{"compound": "clean anatase TiO2(101)", "system": "surface Ti atom (bonded to 5 O, and to Cl of the adsorbate; 0.7 Å below the adsorbate-free surface's top heavy atom; one of 3 alike) beside the adsorbed product of the step HfCl4 → HfCl3* + Cl*, at a coverage of 0.86/nm²", "method": "r2SCAN on r2SCAN+rVV10 geometries", "remark": "the product may have lower forms", "ground-state Bader charge of Ti [e]": 2.29, "range of initial-state Ti 2p3/2 core-level shifts among like atoms (max − min) [eV]": 0.24}